Q: What does DFT (PBEsol) give for intermetallic VRuIrGa (space group F$\bar{4}$3m)?
A: The bulk modulus is 262 GPa.

Task: estimate the PET-MAD-S 1.6 (machine-learned potential) result for AgGaSn2 (space group P4/mmm).
Answer: bulk modulus 52 GPa

Task: estimate the rVV10 result for VWSe$_3$Te (space group P3m1).
Answer: bulk modulus 45 GPa

Task: estimate the PET-OMat-S (machine-learned potential) result for calcium tin antimonide (CaSn$_2$Sb) (space group P4/mmm).
Answer: bulk modulus 43 GPa